HfCoZn (Cmcm) (ε_[100] = +1.5%, uniaxial) was studied in HSE06 hybrid DFT (remark: without LO-TO splitting), where its highest optical phonon frequency at Γ equals 265 1/cm. CaIr2SiGe (I4mm) (+1% (100) biaxial strain) was studied in r2SCAN meta-GGA, where its frequency of the lowest Γ-point optical mode (negative values denote imaginary frequencies) equals 121.1 1/cm. Within r²SCAN+rVV10, Au2CrO2 (P-3m1) (-1% biaxial strain in the (0001) plane) (remark: doubtful) is found to have a density of states N(E) averaged over approximately EF ± 0.2 eV of 0.374 states/eV per atom. Within r2SCAN meta-GGA, PdCuO2 (R-3m) is found to have an average volume per atom of 11.1 Å³/atom. YScIn2N4 (P4mm) was studied in LC-ωPBE, where its calculated E_gap equals 6.38 eV. perovskite YRuO3 (+2.4% (010) biaxial strain) was studied in AM05, where its net spin moment equals 0.16 Bohr magnetons per atom. ordered Mo3Ge0.5Si0.5 (Pm-3) was studied in GGA-PBEsol, where its frequency of the lowest Γ-point optical mode (negative values denote imaginary frequencies) equals 142.1 1/cm, its electron-phonon coupling constant λ equals 0.431 and its mean free path of electrons at room temperature equals 7.119 nm. Within HSE06 hybrid DFT, ZrNbRe2 (P4/mmm) is found to have a calculated E_gap of 0.00 eV.